DFT results

At the r2SCAN+rVV10 level, CaI8Li3Tl3 [No. 166] shows a ⟨q_Bader⟩(Li) of 0.91 e, a ⟨q_Bader⟩(Tl) of 0.59 e, a ⟨q_Bader⟩(Ca) of 1.52 e and a ⟨q_Bader⟩(I) of -0.75 e. According to r2SCAN+rVV10, BaH6N2Se2 [No. 2] has a ⟨q_Bader⟩(Ba) of 1.50 e, a ⟨q_Bader⟩(N) of -1.17 e, a ⟨q_Bader⟩(H) of 0.38 e and a ⟨q_Bader⟩(Se) of -0.73 e. At the r2SCAN level, Ga2N4Sr3 [No. 52] shows a ⟨q_Bader⟩(Sr) of 1.46 e, a ⟨q_Bader⟩(Ga) of 1.43 e and a ⟨q_Bader⟩(N) of -1.81 e. At the r2SCAN level, AlGa14Sn [No. 123] shows a ⟨q_Bader⟩(Ga) of -0.04 e, a ⟨q_Bader⟩(Al) of 0.57 e and a ⟨q_Bader⟩(Sn) of 0.05 e. According to r2SCAN+rVV10, Cs2EuSb2Sr [No. 115] has a ⟨q_Bader⟩(Cs) of 0.69 e, a ⟨q_Bader⟩(Sr) of 1.34 e, a ⟨q_Bader⟩(Eu) of 1.21 e and a ⟨q_Bader⟩(Sb) of -1.97 e. At the r2SCAN level, Al4Ni2ZnZr [No. 139] shows a ⟨q_Bader⟩(Zr) of 1.07 e, a ⟨q_Bader⟩(Ni) of -2.32 e, a ⟨q_Bader⟩(Zn) of -0.71 e and a ⟨q_Bader⟩(Al) of 1.07 e. At the r2SCAN level, CuInNb [No. 107] shows a ⟨q_Bader⟩(Nb) of 0.66 e, a ⟨q_Bader⟩(Cu) of -0.53 e and a ⟨q_Bader⟩(In) of -0.13 e. At the r2SCAN level, T2-B2SiW5 shows a ⟨q_Bader⟩(W) of 0.55 e, a ⟨q_Bader⟩(Si) of -0.73 e and a ⟨q_Bader⟩(B) of -1.01 e. At the r2SCAN level, AgSbF6 (silver hexafluoroantimonate) [No. 132] shows a ⟨q_Bader⟩(Ag) of 0.90 e, a ⟨q_Bader⟩(Sb) of 3.40 e and a ⟨q_Bader⟩(F) of -0.72 e. According to r2SCAN, Au6Cu5Sc [No. 65] has a ⟨q_Bader⟩(Sc) of 1.71 e, a ⟨q_Bader⟩(Cu) of 0.30 e and a ⟨q_Bader⟩(Au) of -0.53 e. According to r2SCAN, AlAs2Ni8 [No. 71] has a ⟨q_Bader⟩(Ni) of -0.20 e, a ⟨q_Bader⟩(Al) of 2.03 e and a ⟨q_Bader⟩(As) of -0.21 e. According to r2SCAN+rVV10, C21H17AsO [No. 4] has a ⟨q_Bader⟩(C) of -0.03 e, a ⟨q_Bader⟩(H) of 0.05 e, a ⟨q_Bader⟩(As) of 0.91 e and a ⟨q_Bader⟩(O) of -1.17 e. According to r2SCAN, Ag2AlSr [No. 62] has a ⟨q_Bader⟩(Sr) of 1.36 e, a ⟨q_Bader⟩(Ag) of -1.04 e and a ⟨q_Bader⟩(Al) of 0.71 e. According to r2SCAN, O4PdRu [No. 65] has a ⟨q_Bader⟩(Pd) of 1.54 e, a ⟨q_Bader⟩(Ru) of 1.98 e and a ⟨q_Bader⟩(O) of -0.88 e. According to r2SCAN, Ru3Si2Ta2 [No. 160] has a ⟨q_Bader⟩(Ta) of 1.46 e, a ⟨q_Bader⟩(Ru) of -1.02 e and a ⟨q_Bader⟩(Si) of 0.06 e. According to r2SCAN, Ca3Ga2Ge4 [No. 12] has a ⟨q_Bader⟩(Ca) of 1.38 e, a ⟨q_Bader⟩(Ga) of 0.03 e and a ⟨q_Bader⟩(Ge) of -1.05 e. According to r2SCAN, Al2Co15Pr2 [No. 166] has a ⟨q_Bader⟩(Pr) of 1.45 e, a ⟨q_Bader⟩(Co) of -0.40 e and a ⟨q_Bader⟩(Al) of 1.54 e. At the r2SCAN+rVV10 level, Cl6Cs2HgPt [No. 139] shows a ⟨q_Bader⟩(Cs) of 0.89 e, a ⟨q_Bader⟩(Hg) of 0.83 e, a ⟨q_Bader⟩(Pt) of 0.66 e and a ⟨q_Bader⟩(Cl) of -0.54 e. At the r2SCAN+rVV10 level, C8H20AgBiI5N [P-1] shows a ⟨q_Bader⟩(Ag) of 0.32 e, a ⟨q_Bader⟩(Bi) of 1.19 e, a ⟨q_Bader⟩(C) of 0.11 e, a ⟨q_Bader⟩(N) of -0.99 e, a ⟨q_Bader⟩(H) of 0.04 e and a ⟨q_Bader⟩(I) of -0.45 e. At the r2SCAN level, Ge3Y3Zn [No. 12] shows a ⟨q_Bader⟩(Y) of 1.53 e, a ⟨q_Bader⟩(Zn) of -0.25 e and a ⟨q_Bader⟩(Ge) of -1.45 e. At the r2SCAN+U level, FeAl2SnO6 [P1] shows a ⟨q_Bader⟩(Fe) of 1.48 e, a ⟨q_Bader⟩(Al) of 2.59 e, a ⟨q_Bader⟩(Sn) of 2.53 e and a ⟨q_Bader⟩(O) of -1.53 e. At the r2SCAN level, Ga5Mg2Zn4 [No. 71] shows a ⟨q_Bader⟩(Mg) of 1.55 e, a ⟨q_Bader⟩(Zn) of -0.43 e and a ⟨q_Bader⟩(Ga) of -0.27 e. According to r2SCAN+rVV10, AuBr4Fr [No. 14] has a ⟨q_Bader⟩(Fr) of 0.86 e, a ⟨q_Bader⟩(Au) of 0.53 e and a ⟨q_Bader⟩(Br) of -0.35 e. According to r2SCAN, Ac2O4 [No. 12] has a ⟨q_Bader⟩(Ac) of 2.27 e and a ⟨q_Bader⟩(O) of -1.13 e. At the r2SCAN+rVV10 level, RbMgInAs2 [C2/m] shows a ⟨q_Bader⟩(Rb) of 0.79 e, a ⟨q_Bader⟩(Mg) of 1.60 e, a ⟨q_Bader⟩(In) of 0.68 e and a ⟨q_Bader⟩(As) of -1.54 e. According to r2SCAN, Ca2Ni5Si4 [No. 69] has a ⟨q_Bader⟩(Ca) of 1.40 e, a ⟨q_Bader⟩(Ni) of -0.63 e and a ⟨q_Bader⟩(Si) of 0.09 e. At the r2SCAN+rVV10 level, CaS2O3·6H2O [P-1] shows a ⟨q_Bader⟩(Ca) of 1.69 e, a ⟨q_Bader⟩(H) of 0.62 e, a ⟨q_Bader⟩(S) of 1.32 e and a ⟨q_Bader⟩(O) of -1.31 e. According to r2SCAN, PdRhSi2 [No. 26] has a ⟨q_Bader⟩(Rh) of -0.85 e, a ⟨q_Bader⟩(Pd) of -0.63 e and a ⟨q_Bader⟩(Si) of 0.74 e. At the r2SCAN level, As3Au5 [No. 38] shows a ⟨q_Bader⟩(Au) of -0.10 e and a ⟨q_Bader⟩(As) of 0.17 e. At the r2SCAN+rVV10 level, AlCsP2S6Te [No. 5] shows a ⟨q_Bader⟩(Cs) of 0.85 e, a ⟨q_Bader⟩(Al) of 2.36 e, a ⟨q_Bader⟩(P) of 1.19 e, a ⟨q_Bader⟩(Te) of 0.19 e and a ⟨q_Bader⟩(S) of -0.96 e. According to r2SCAN, CaIrGe2Si [I4mm] has a ⟨q_Bader⟩(Ca) of 1.43 e, a ⟨q_Bader⟩(Ir) of -1.62 e, a ⟨q_Bader⟩(Ge) of -0.01 e and a ⟨q_Bader⟩(Si) of 0.21 e. According to r2SCAN, AlLa2Pd3 [No. 194] has a ⟨q_Bader⟩(La) of 1.28 e, a ⟨q_Bader⟩(Pd) of -1.16 e and a ⟨q_Bader⟩(Al) of 0.90 e.